β-Si3N4(0001) with 6.0 NH2 and 6.0 NH per nm², band of the antisymmetric N-H stretch of hydrogen-bonded NH2 bonded to Ru and Si (one mode per cell) at the reacting site after the step Ru(dmbd)(CO)3 → Ru(dmbd)(CO)2* + CO (dmbd = 2,3-dimethylbutadiene), 1.5 nm² cell by r2SCAN+rVV10 (remark: such values missed their lab check in r2SCAN+rVV10; the product may have lower forms; rough for a hydrogen-bonded group) -> anharmonic wavenumber (Morse estimate) 3322 cm-1
the gas-phase ligand exchange Ta(C2H5)(CH3)3Cl + Zn(C2H5)2 → Ta(C2H5)2(CH3)3 + Zn(C2H5)Cl by transition-state theory with Eckart tunneling on PBE0-D3(BJ)//ωB97X-D3(BJ) (remark: not checked against measurements) -> log10 of the rate constant in cm³ molecule⁻¹ s⁻¹ (100 °C, high-pressure limit) -23.0, log10 of the rate constant in cm³ molecule⁻¹ s⁻¹ (200 °C, high-pressure limit) -22.0, log10 of the rate constant in cm³ molecule⁻¹ s⁻¹ (300 °C, high-pressure limit) -21.4, log10 of the rate constant in cm³ molecule⁻¹ s⁻¹ (400 °C, high-pressure limit) -20.9
amorphous Si4O5N2, reaction Si-N + H2 → Si-H + H-N of one molecule with one Si-N bond, at one 1.71 Å bond picked as typical, with the attacked Si bonded to 1 O and 3 N, and the leaving N to 3 Si at angles of 113° and 119° to the bond, in the product by r2SCAN+rVV10 (remark: a learned potential made the glass; the attacked bond doesn't fully break) -> distance from the attacked Si to the leaving N 1.95 Å, distance from the attacked Si to the molecule's attacking H 1.51 Å, distance from the molecule's attacking H to the transferred H 2.05 Å, distance from the leaving N to the transferred H 1.03 Å
gas-phase dissociation BCl3(PMe3) → BCl2(PMe3) + Cl by CCSD(T)//ωB97X-D3(BJ) (remark: not checked against measurements) -> bond dissociation energy at 0 K 4.67 eV
monoclinic hafnium(IV) oxide, substitutional Se impurity at the O site, charge +3, spin 1/2, on the O site with 3 Hf at a mean 2.08 Å, about C1 symmetry, nucleus: Hf with 6 O at 2.00 to 2.30 Å and 1 Se at 2.55 Å, 2.55 Å from the atom with the most spin by DD-PBE0 on HSE06 geometries (remark: this charge is never the stable one) -> net spin on the atom (in its Voronoi cell) 0.001 electrons
α-cristobalite SiO2(101) with OSiMe3 and OH coverages of 2.4 and 2.4 nm⁻², C atom (in a molecule with no bond to the surface; bonded to 3 C and Hf; one of 2 alike) of intact adsorbed Hf(MeCp)2Me(OMe), surface coverage 0.61 nm⁻² by r2SCAN on r2SCAN+rVV10 geometries (remark: one of several forms of this termination) -> Bader charge of C (ground state) -0.07 e, Bader charge of C (with the core hole, counting its charge) -1.25 e, adsorbate's gain of Bader electrons with the core hole (which overstates the charge transfer) 0.04, range of the initial-state C 1s shifts over the like atoms (highest less lowest) 0.11 eV
zinc-blende gallium monoarsenide (No. 216), Ti in an interstitial position, charge state +1, 3 unpaired electrons, free-carrier scattering neglected, defect concentration 1 × 10²⁰ cm⁻³, T = 300 K, RTA by PBEsol (partly with r2SCAN force constants) + T-matrix and Boltzmann transport (remark: the same calculation in r2SCAN missed its lab check on dopants that give free carriers; the defect's scattering is probably a little low; leaves out scattering by the defect's spin or reorientation) -> phonon frequency (below which 50% of the heat is carried) 1.3 THz, phonon mean free path (below which 50% of the heat is carried) 310 nm
cubic boron monoarsenide (No. 216), Co in an interstitial position, in the lowest-energy configuration along its migration path by hybrid DFT (HSE06) (remark: not checked against measurements) -> relaxation volume (charge +1, Fermi level at the valence band top) 11.0 Å³, relaxation volume (charge +1, Fermi level at the conduction band bottom) 10.0 Å³
CH3OH* → CH2OH* + H* on Mo(110) precovered with 7.1 CO/nm², surface cell area 1.12 nm² by rev-vdW-DF2 (remark: this method missed its lab check on clean surfaces' barriers; any barrier to entering the layer is left out) -> energy of the transition state relative to the gas-phase reactant -0.41 eV
bare Si0.5Ge0.5(100), with buckled dimers (p(2×2)), F atom (in BF2; bonded to B; one of 2 alike) of reacted BF3 (split into BF2 (on Ge) and F (on Si)), coverage 0.82 per nm² by r2SCAN ΔSCF on r2SCAN+rVV10 geometries (remark: not checked against measurements; one random arrangement of the alloy; other products may be lower) -> core-level F 1s binding-energy shift (relative to F bonded to B in gaseous BF3) -2.71 eV, initial-state part of the F 1s shift (relative to F bonded to B in gaseous BF3) -0.12 eV, final-state (screening) part of the F 1s shift (relative to F bonded to B in gaseous BF3) -2.59 eV
MgF2(110), reaction Mg(CF3COO)* + F* + CF3COOH(g) → Mg(CF3COO)2* + HF(g) at a top Mg atom (originally bonded to 5 F), 1.58 nm² surface cell by rev-vdW-DF2//r2SCAN+rVV10 (remark: not checked against measurements; a state may be metastable) -> reaction energy of the ligand's uptake 0.25 eV
titanium(III) nitride (TiN) (No. 225), A step, running along a close-packed direction and exposing a square microfacet, on Ti-terminated (111) terraces, single-height step on vicinal (223) with 12.0 Å wide terraces, no reconstruction, PBEsol lowest-energy edge at midpoint chemical potentials, minimum coordination number 3 at N, 1.3 extra N atoms per repeat unit with respect to the bulk and terraces by RPBE on rescaled PBEsol geometries (remark: the same calculation in r2SCAN+rVV10 missed its lab check; the unreconstructed terrace may be unstable against steps) -> step formation energy per period (chemical potentials midway between the pure elements' limits) -697 meV, step formation energy per length (chemical potentials midway between the pure elements' limits) -230.1 meV/Å, step formation energy per period (Ti-rich, at pure Ti's chemical potential) 1349 meV, step formation energy per period (N-rich, at pure N's chemical potential) -2742 meV
hexagonal La2O3 (P-3m1), Si on La's site, net spin 0 μB at charge +1 and 1 μB at charge 0 by DD-r2SCAN (remark: one charge is never the lowest (negative U); depends on the cell's size; the host also self-traps holes; such values missed their lab check) -> vertical emission energy if radiative (hole capture at charge 0) 4.12 eV
gas-phase reaction EtCpRh(CO)2 + CH3SH → Rh(CH3S)(CO)2 + EtCpH, EtCpH: 1-ethylcyclopentadiene by ωB97X-D3(BJ) -> Rh-C distance (reacting bond in the first reactant) 2.22 Å, Rh-C Mayer bond order (reacting bond in the first reactant) 1.67, Hirshfeld charge on the Rh in the first reactant 0.21 e, H-S distance (reacting bond in the second reactant) 1.34 Å, H-S Mayer bond order (reacting bond in the second reactant) 0.98
Pca2_1 HfO2(111) ferroelectric capacitor with Pd(111) electrodes under short-circuit boundary conditions, single-domain film of 6 cation layers, sharp interfaces, fcc Pd electrodes strained to the film lattice, P relative to cubic fluorite by LDA on r2SCAN+rVV10 geometries (remark: not checked against measurements) -> out-of-plane electric field in the film (negative if it opposes the polarization) -1.1 MV/cm
2H-WSe2 (P63/mmc), O on Se's site next to P on Se's site, 2H polytype, at the measured lattice, charge -1, C3v symmetry, local vibrational mode: the 2nd highest of 5, 2-fold degenerate by DFT (r2SCAN) -> share of the mode's kinetic energy (on the defect's O) 0.96
Nb self-diffusion in bulk bcc Nb by DFT (r2SCAN) (remark: this method missed its lab check) -> migration barrier of the Nb vacancy 0.42 eV, migration barrier of the Nb self-interstitial 0.22 eV
CH4* → CH3* + H* on Al/Ru-terminated RuAl(110) by RPBE//rev-vdW-DF2 (remark: the reactant is unbound in this method, so this means little) -> activation barrier from the adsorbed reactant 0.75 eV
wurtzite aluminium nitride, substitutional Ir impurity at the Al site, net magnetization 0 μB (q = +2), 1 μB (q = +1) by HSE06 + one-dimensional multiphonon theory (remark: other routes probably dominate; such values missed their lab check badly, and real capture can be far faster) -> direct multiphonon capture cross-section at 300 K (hole capture at charge +1) 2e-23 cm², direct multiphonon capture cross-section at 150 K (hole capture at charge +1) 1.6e-24 cm², direct multiphonon capture cross-section at 450 K (hole capture at charge +1) 9.4e-23 cm², direct multiphonon capture coefficient at 300 K (hole capture at charge +1) 1.9e-16 cm³/s, activation energy of the capture cross-section near 300 K (hole capture at charge +1) 0.10 eV
amorphous In-Zn oxide (In:Zn = 1:1), O atom (bonded to 3 In; 2.93 Å from the defect) at interstitial H (charge +1; as a hydroxyl; nearest metals Zn at 2.5 Å, In at 2.6 Å, In at 2.6 Å, In at 2.7 Å and In at 3.1 Å) by LAK on r2SCAN geometries (remark: such values missed their lab check; a learned potential made the glass; includes a lasting rearrangement of the glass) -> quadrupole coupling C_Q of ¹⁷O 4.97 MHz
gallium zinc oxide (amorphous, 1 Ga per 1 Zn), O atom (bonded to 2 Ga and 1 Zn at 1.82 to 1.96 Å), pristine structure from quench run 3 by HSE06 on r2SCAN geometries (remark: such values missed their lab check; a learned potential made the glass) -> quadrupole coupling C_Q of ¹⁷O 4.65 MHz
wet-etch step in which aqueous F⁻ breaks the Si-C bond of the SiC or SiCO model cluster SiF3-CH2Si(OH)3, 3 additional explicit water molecules, 1 M etchant, associative mechanism by LC-ωPBE-D3(BJ)/SMD//B3LYP-D4 (remark: this method missed its lab check) -> Gibbs energy of the reactant complex relative to the separated reactants (25 °C) 21.0 kJ/mol, Gibbs energy of the first transition state relative to the separated reactants (Si-O forms and H transfer, 25 °C) 39.3 kJ/mol, Gibbs energy of the first intermediate relative to the separated reactants (adduct, 25 °C) 12.2 kJ/mol, Gibbs energy of the second transition state relative to the separated reactants (Si-F forms and 3 H transfers, 25 °C) 64.4 kJ/mol, Gibbs energy of the second intermediate relative to the separated reactants (adduct, 25 °C) 16.8 kJ/mol, Gibbs energy of the third transition state relative to the separated reactants (Si-C breaks and H transfer, 25 °C) 105.8 kJ/mol
RuCp2 adsorbed on InP(100)-(2×2), ending in P dimers with one H each, associative (non-dissociative) adsorption at 0.72 nm⁻² by r2SCAN+rVV10 -> net Bader charge on the adsorbate -0.02 e, vacuum level shift on adsorption -0.30 eV
Ta4N5 (No. 87), substitutional Re impurity at the Ta site by optB86b-vdW on r2SCAN geometries (remark: not checked against measurements) -> solution energy (against bulk Re and bulk Ta) 3.38 eV